First-principles data

r²SCAN run on Ca2(PO4)Cl in Pbcm finished: wavenumber ν̃ of the most intense IR line = 1059 1/cm, band strength A of the most intense IR absorption = 807 km/mol, ΣI_IR = 4588 km/mol, highest polar LO phonon frequency = 1122 1/cm
r²SCAN run on CsCdPO₄ in P2₁ finished: wavenumber ν̃ of the most intense IR line = 976 1/cm, band strength A of the most intense IR absorption = 606 km/mol, ΣI_IR = 3795 km/mol, highest polar LO phonon frequency = 1091 1/cm
r²SCAN run on AgZnGaF6 in P-31c finished: wavenumber ν̃ of the most intense IR line = 370 1/cm, band strength A of the most intense IR absorption = 702 km/mol, ΣI_IR = 1831 km/mol, highest polar LO phonon frequency = 534 1/cm
r²SCAN run on Ba3CaSb2O9 in P-3m1 finished: wavenumber ν̃ of the most intense IR line = 250 1/cm, band strength A of the most intense IR absorption = 2434 km/mol, ΣI_IR = 11571 km/mol, highest polar LO phonon frequency = 762 1/cm
r2SCAN+rVV10 and r2SCAN run on Ca₃Se₂S in P-3m1 finished: wavenumber ν̃ of the most intense IR line = 215 1/cm, band strength A of the most intense IR absorption = 994 km/mol, ΣI_IR = 2108 km/mol, highest polar LO phonon frequency = 318 1/cm
r2SCAN+rVV10 and r2SCAN run on C₁₆H₁₀CdCl₂N₁₀S₂ in P-1 finished: wavenumber ν̃ of the most intense IR line = 2115 1/cm, band strength A of the most intense IR absorption = 2238 km/mol, ΣI_IR = 7642 km/mol, highest polar LO phonon frequency = 3275 1/cm
r2SCAN+U and HSE06 run on Zn₂FeRh₃O₈ in R-3m finished: wavenumber ν̃ of the most intense IR line = 529 1/cm, band strength A of the most intense IR absorption = 3597 km/mol, ΣI_IR = 7985 km/mol, highest polar LO phonon frequency = 657 1/cm
r²SCAN run on Mg₃PdO₂(BO₃)₂ in C2/m finished: wavenumber ν̃ of the most intense IR line = 1131 1/cm, band strength A of the most intense IR absorption = 2386 km/mol, ΣI_IR = 10112 km/mol, highest polar LO phonon frequency = 1483 1/cm
r2SCAN and HSE06 run on melilite-type Gd₂Be₂GeO₇ finished: wavenumber ν̃ of the most intense IR line = 902 1/cm, band strength A of the most intense IR absorption = 1329 km/mol, ΣI_IR = 9067 km/mol, highest polar LO phonon frequency = 1019 1/cm
r2SCAN+U and HSE06 run on Ge₂VO₆ in C2/c finished: wavenumber ν̃ of the most intense IR line = 662 1/cm, band strength A of the most intense IR absorption = 1858 km/mol, ΣI_IR = 9211 km/mol, highest polar LO phonon frequency = 1002 1/cm
r2SCAN+U+rVV10 and HSE06 run on TiSbS₃ in Pnma finished: wavenumber ν̃ of the most intense IR line = 258 1/cm, band strength A of the most intense IR absorption = 419 km/mol, ΣI_IR = 2361 km/mol, highest polar LO phonon frequency = 387 1/cm
r2SCAN+U and HSE06 run on NiSb₂O₄ in P4₂/mbc finished: wavenumber ν̃ of the most intense IR line = 577 1/cm, band strength A of the most intense IR absorption = 1371 km/mol, ΣI_IR = 4845 km/mol, highest polar LO phonon frequency = 720 1/cm
r2SCAN+U and HSE06 run on LiLa₂FeO₆ in R-3 finished: wavenumber ν̃ of the most intense IR line = 379 1/cm, band strength A of the most intense IR absorption = 2374 km/mol, ΣI_IR = 9267 km/mol, highest polar LO phonon frequency = 691 1/cm
r2SCAN+U and HSE06 run on SnGeVO6 in P42nm finished: wavenumber ν̃ of the most intense IR line = 417 1/cm, band strength A of the most intense IR absorption = 3580 km/mol, ΣI_IR = 11295 km/mol, highest polar LO phonon frequency = 811 1/cm
r2SCAN+rVV10 and r2SCAN run on WMoTe4 in Cmm2 finished: wavenumber ν̃ of the most intense IR line = 239 1/cm, band strength A of the most intense IR absorption = 136 km/mol, ΣI_IR = 421 km/mol, highest polar LO phonon frequency = 285 1/cm
r²SCAN run on orthorhombic BaSi₂ in Pnma finished: wavenumber ν̃ of the most intense IR line = 117 1/cm, band strength A of the most intense IR absorption = 120 km/mol, ΣI_IR = 587 km/mol, highest polar LO phonon frequency = 506 1/cm
r2SCAN+rVV10 and r2SCAN run on CsSnS₃ in P-1 finished: wavenumber ν̃ of the most intense IR line = 232 1/cm, band strength A of the most intense IR absorption = 398 km/mol, ΣI_IR = 1204 km/mol, highest polar LO phonon frequency = 368 1/cm
r²SCAN run on Na₂SnO₃ in C2/c finished: wavenumber ν̃ of the most intense IR line = 363 1/cm, band strength A of the most intense IR absorption = 563 km/mol, ΣI_IR = 2731 km/mol, highest polar LO phonon frequency = 605 1/cm
r2SCAN+rVV10 and r2SCAN run on Sr₂CaP₄ in Fdd2 finished: wavenumber ν̃ of the most intense IR line = 228 1/cm, band strength A of the most intense IR absorption = 614 km/mol, ΣI_IR = 2421 km/mol, highest polar LO phonon frequency = 411 1/cm
r2SCAN+rVV10 and r2SCAN run on Nb(S2)(P2S6) in Cmce finished: wavenumber ν̃ of the most intense IR line = 564 1/cm, band strength A of the most intense IR absorption = 958 km/mol, ΣI_IR = 3149 km/mol, highest polar LO phonon frequency = 637 1/cm
r2SCAN and HSE06 run on CuZnV2O7 in C2 finished: wavenumber ν̃ of the most intense IR line = 675 1/cm, band strength A of the most intense IR absorption = 3005 km/mol, ΣI_IR = 10977 km/mol, highest polar LO phonon frequency = 1011 1/cm
r²SCAN run on Ga(SO₄)F in P-1 finished: wavenumber ν̃ of the most intense IR line = 1146 1/cm, band strength A of the most intense IR absorption = 1163 km/mol, ΣI_IR = 4331 km/mol, highest polar LO phonon frequency = 1269 1/cm
r2SCAN+U and HSE06 run on NiAu2F8 in P21/c finished: wavenumber ν̃ of the most intense IR line = 562 1/cm, band strength A of the most intense IR absorption = 776 km/mol, ΣI_IR = 1981 km/mol, highest polar LO phonon frequency = 654 1/cm
r2SCAN+rVV10 and r2SCAN run on BiSeBr in Pnma finished: wavenumber ν̃ of the most intense IR line = 54 1/cm, band strength A of the most intense IR absorption = 286 km/mol, ΣI_IR = 613 km/mol, highest polar LO phonon frequency = 196 1/cm